DFT results

## Ba<sub>4</sub>TeAt<sub>4</sub> [C2/m, monoclinic]
r2SCAN+rVV10 results
Ba 5d partial density of states at the Fermi level per eV per Ba atom: 0.94
Te 5s partial density of states at the Fermi level per eV per Te atom: 0.006
Te 5p partial density of states at the Fermi level per eV per Te atom: 0.032
At 6p partial density of states at the Fermi level per eV per At atom: 0.044

## ZnYSi [I4<sub>1</sub>md, tetragonal]
r2SCAN meta-GGA results
occupation n_4d per Y atom: 2.3
occupied Y 4d band center relative to the Fermi level: -2.16 eV
occupation n_3d per Zn atom: 9.9
occupied Zn 3d band center relative to the Fermi level: -7.69 eV
occupation n_3p per Si atom: 3.6
occupied Si 3p band center relative to the Fermi level: -2.71 eV

## PdZn<sub>3</sub>K<sub>4</sub>F<sub>12</sub> [Im-3m, cubic]
r2SCAN meta-GGA results
valence-band separation E<sub>v1</sub> − E<sub>v2</sub> within the VBM spin channel: 0.03 eV

## PtRh<sub>3</sub>Ba<sub>8</sub> [R-3m, rhombohedral]
r2SCAN+rVV10 results
second-order elastic constant C<sub>11</sub>: 34.8 GPa
second-order elastic constant C<sub>12</sub>: 13.3 GPa
second-order elastic constant C<sub>13</sub>: 9.1 GPa
second-order elastic constant C<sub>33</sub>: 10.1 GPa
second-order elastic constant C<sub>44</sub>: 5.5 GPa
second-order elastic constant C<sub>14</sub>: 2.0 GPa

## PuCu<sub>2</sub>Ba<sub>3</sub>O<sub>9</sub> [C2/m, monoclinic]
r2SCAN shifted to the HSE06 gap results
refractive index n (λ → ∞): 2.89
ε<sub>inf</sub>: 8.34
index of refraction at 589 nm: 3.65
optical anisotropy Δn in the long-wavelength limit: 0.292
birefringence (λ = 589 nm): 1.477
photon energy hν at the 1 per micron onset of direct absorption: 1.91 eV

## Pd<sub>9</sub>Zr<sub>5</sub>P<sub>7</sub> [Amm2, orthorhombic]
r2SCAN meta-GGA results
CIE 1976 lightness: 74
CIELAB a*: 1
b*: 3
colour coordinate C* (CIELAB): 3

## ZrMoAl [Amm2]
r2SCAN meta-GGA results
mean atomic volume: 17.9 Å3/atom

## Al<sub>9</sub>Ir<sub>3</sub>Ca<sub>2</sub> [C2/c, monoclinic]
r2SCAN meta-GGA results
average partial charge on calcium by Bader partitioning: 1.31 e
average partial charge on iridium by Bader partitioning: -4.95 e
average partial charge on aluminum by Bader partitioning: 1.36 e

## CuAgTl<sub>2</sub>Cl<sub>5</sub> [Cmc2<sub>1</sub>, orthorhombic]
r2SCAN+U+rVV10 results
plasma frequency: 1.14 eV
root-mean-square Fermi velocity: 1.56 ×10⁵ m/s
bulk resistivity × electron mean free path: 64.0 ×10⁻¹⁶ Ω m²
ω<sub>p</sub>,min: 0.35 eV
maximum plasma frequency: 1.57 eV
figure of merit ρλ along the optimal transport axis: 35.9 ×10⁻¹⁶ Ω m²

## RhAg7 [Fm-3m]
r2SCAN meta-GGA results
unscreened free-carrier plasma energy ħω_p: 5.22 eV
plasmonic figure of merit −ε′/ε″ at 633 nm: 0.97
solar absorptance α<sub>s</sub> (opaque): 29 %
light transmittance τ<sub>v</sub> of a 10 nm layer: 24 %
average interband ε₂ between 800 and 2500 nm: 36

## PtCo<sub>3</sub> [Imm2, orthorhombic]
r2SCAN meta-GGA results
d ln M/d ln V: 0.53
hydrostatic bulk modulus: 228 GPa

## ZrIn<sub>2</sub>F<sub>6</sub> [P-3m1, trigonal]
r2SCAN+rVV10 results
calculated bandgap: 1.11 eV